DFT results

Crystal	Space group	Case	Functional	Remark	Surface energy σ [J m⁻²]
AgZnGaSe3	C2221	(310) surface	r²SCAN	-	0.35
Zr4Cu3	I4/mmm	(105) surface	r²SCAN	-	1.84
Li2Ni12Si7 (11-21)	P-6	nonmagnetic calculation	r²SCAN	-	1.78
BaHg2Sn2 (111)	P4/nmm	-	r²SCAN	-	0.51
Ba3ZrF10	Cmcm	(201) surface	r²SCAN	-	0.51
MnCoGa (0001)	P3m1	-	r²SCAN	-	2.04
Ga2TeS2	Cc	(110) surface	r2SCAN+rVV10	may be polar	0.54
RbNa2NbO4 (001)	I-42m	-	r²SCAN	-	0.60
Sc2Ni3Be (10-11)	R-3m	nonmagnetic calculation	r²SCAN	-	1.98
filled skutterudite KCo4Sb12 (100)	-	-	r²SCAN	-	0.75
Zn2GeSe4 (101)	I-42m	-	r²SCAN	-	0.32
Sc3TaRu4 (211)	Im-3m	-	r²SCAN	-	2.47